r2SCAN meta-GGA run on Ru₂MnSn(100) surface [Fm-3m], terminated by half a plane of Ru over MnSn finished: work function φ = 4.19 eV
r2SCAN meta-GGA run on La₄PdAu₃(001) surface [Pmm2], terminated by La over Au and Pd finished: work function φ = 2.69 eV